DFT results

A neutral missing Ge atom (site 1 of 2) in orthorhombic ordered Sn0.25Ge0.75O2 [Cmmm, no. 65] (supercell of 24 atoms) was studied in PBE, where its net spin magnetisation per cell equals 3.969 μB and its maximum site-projected spin moment equals 0.567 μB.
Within r²SCAN+rVV10, Sn on the P site in orthorhombic Au2PbP2 [Cmcm, no. 63] (1-in-12 replacement) is found to have a density of states within about 0.4 eV of the Fermi energy of 0.317 states/eV per atom.
Within r2SCAN, the (11-20) surface plane of hexagonal AuCuSn2 [P-6m2, no. 187] (4.2 Å thin film) (remark: doubtful: it includes the strain energy of another functional's geometry) is found to have a γ_surf of 0.73 J/m^2.
Within PBE+D3(BJ), a nanosheet of trigonal ordered Hf0.25Zr0.75Se2 [P-3m1, no. 164] (2-layer stack) is found to have a conduction band minimum below the vacuum level of 5.20 eV.
The (110) surface plane of orthorhombic TiNbSi4 [F222, no. 22] (4.2 Å thin film) was studied in PBE, where its avg. NN distance r_NN equals 2.506 Å, its film thickness (nucleus to nucleus) equals 2.287 Å and its shortest interatomic distance equals 2.463 Å.
Within LDA, a nanosheet of orthorhombic CdSn3O4 [Amm2, no. 38] (2-layer stack) (remark: doubtful) is found to have an ionization potential (IP) of 5.23 eV.
Within PBE, rhombohedral MnNiTi2O6 [R3, no. 146] (remark: not the ground state) is found to have a maximum site-projected spin moment of 4.159 μB.
Within r2SCAN, V substituting for Se in glaserite-type K3NaSe2O8 [P-3m1] (1 in 6) is found to have a lattice parameter a of 5.850 Å, a unit cell dimension c of 7.505 Å, an avg. dopant–NN distance (4 neighbors) of 1.706 Å and a per-atom volume change ΔV/V_0 of 0.710 %.
Within PBE+SOC, Ge on the Si site (next to 2 Hf, 6 Si, 1 Ti and 3 W) in orthorhombic ordered Ti0.5Hf0.5WSi2 [Pmm2, no. 25] (x_Ge = 25%) (remark: doubtful: the cells may differ in a second way, such as a distortion that only some of them made, so their differences needn't come from the stated change) is found to have a density of states within about 0.4 eV of the Fermi energy of 0.545 states/eV per atom.
Within PBE, the (11-20) surface plane of rhombohedral NiFe [R-3m, no. 166] (4.9 Å thin film) is found to have a density of states within about 0.2 eV of the Fermi energy of 1.037 states/eV per atom, a spin polarization P close to the Fermi level of -63.84 % and a maximum site-projected spin moment of 3.014 μB.
Within PBE, the (110) surface plane of B2 CoFe (5.9 Å thin film) is found to have an E_vac − E_F of 4.87 eV.
tetragonal NaAgPdH4 [I-4m2, no. 119] was studied in PBEsol, where its mean atomic volume equals 11.0 A^3/atom.
Within B3LYP+D4, trigonal In6AsP2Sb3 [P31m, no. 157] is found to have a calculated bandgap of 0.00 eV.
Within rSCAN, a neutral Sn vacancy (6-fold site) in spinel Sn3N4 [Fd-3m] (28-atom cell) is found to have a net spin magnetisation per cell of 4 μB and a maximum site-projected spin moment of 0.503 μB.
Within PBE0@PBE, a sheet of rhombohedral Bi2Se3 [R-3m] (1 layer) is found to have a conduction band minimum below the vacuum level of 4.55 eV.
monoclinic Mo6C5 [C2/m, no. 12] was studied in PBEsol (remark: without LO-TO splitting), where its ω_max(Γ) equals 768 1/cm.
A sheet of 2H-LaBr2 [P63/mmc] (2 layers) was studied in r²SCAN+D3(BJ), where its density of states within about 0.2 eV of the Fermi energy equals 1.452 states/eV per atom.
Hf on the La site in rhombohedral Ba2LaRuO6 [R-3, no. 148] (1-in-4 replacement) was studied in PET-OMat-S (machine-learned potential), where its ΔE_sub equals -1.02 eV.
Within PBEsol, the (001) surface plane of tetragonal AgO (9.2 Å thin film) is found to have a γ_surf of 0.78 J/m^2.
The (11-20) surface plane of trigonal ordered HgS0.5Se0.5 [P3m1, no. 156] (6.4 Å thin film) was studied in PBEsol, where its conduction band minimum below the vacuum level equals 4.47 eV.
Within PBE, a neutral missing Bi atom (site 1 of 2) in rhombohedral Bi2FeAlO6 [R3, no. 146] (supercell of 30 atoms) is found to have an average outward displacement of the defect's nearest neighbors of 0.145 Å and a max. displacement of host atoms of 0.354 Å.
Within LDA, TiMo2 [P21/m] is found to have a calculated bandgap of 0.00 eV.
The (11-20) surface plane of rhombohedral InGaMgO4 [R3m, no. 160] (5.1 Å thin film) was studied in LDA, where its conduction band minimum below the vacuum level equals 4.62 eV.
CoNiPtSi6 [Imm2] was studied in WC (remark: doubtful: it includes the strain energy of another functional's geometry), where its enthalpy of mixing ΔH_mix from the Immm end members CoNi2Si6 and CoPt2Si6 equals 12.18 meV atom⁻¹.